Computed values

formula	symmetry	system	method	remark	result
MnO₂	Pnnm, #58	-	DFT (PBEsol)	-	net spin moment 0.00 μB/atom
zinc-blende GeC	F4̄3m, #216	-1% biaxial strain in the (001) plane	r2SCAN meta-GGA	-	theoretical minimum direct band gap 3.900 eV
Al₅Ni₃CoRu	Amm2, #38	-3% uniaxial strain along [010]	DFT (PBE)	-	longest Ni bond length in the first coordination shell 3.033 Å; average Poisson strain 0.936 %
WC-type VN	-	-	MACE-MPA-0 (machine-learned potential)	-	softest optical mode frequency at q = 0 (negative if unstable) 323.5 cm-1
In₃Mg	Pm3̄m, #221	-	DFT (PBE)	-	mean atomic volume 25.4 Å^3/atom
WNbTa₂C₄	P6̄m2, #187	-2% biaxial strain in the (0001) plane	r2SCAN meta-GGA	-	lattice constant a 2.953 Å; unit-cell parameter c 11.54 Å; ρ 13.09 g/cm^3; avg. NN distance r_NN 2.213 Å; shortest C–X distance (X in the first shell) 2.190 Å; longest C bond length in the first coordination shell 2.275 Å
trigonal Te	P3₂21, #154	+1.6% uniaxial strain along [1-100], other dimensions held	DFT (PBEsol)	-	softest optical mode frequency at q = 0 (negative if unstable) 79.44 cm-1
Ga₂TeSe	P3m1, #156	P3m1 order with 17% unlike pairs	PBEsol+D3(BJ)	doubtful: it includes the strain energy of another functional's geometry	ΔE relative to the P3m1 ordered structure (0% unlike pairs) -0.013 meV per atom
CrTaN₂	P6̄, #174	-	AM05	-	net spin moment 0.29 μB/atom
Pb₂GaHg₂Pt	R3̄m, #166	-	DFT (PBE)	-	lattice constant a 4.726 Å; unit-cell parameter c 24.52 Å; ρ 11.34 g/cm^3; avg. NN distance r_NN 2.924 Å; shortest Hg–X distance (X in the first shell) 2.932 Å; longest Hg bond length in the first coordination shell 3.472 Å
AlYO₃	R3̄c, #167	+2.25% biaxial strain in the (0001) plane	GW (G0W0@PBE)	-	theoretical VBM–CBM gap 6.72 eV
HgCdSSe	R3m, #160	+1.6% uniaxial strain along [0001]	DFT-LDA	without LO-TO splitting	highest-frequency Γ mode without LO–TO splitting 260 cm-1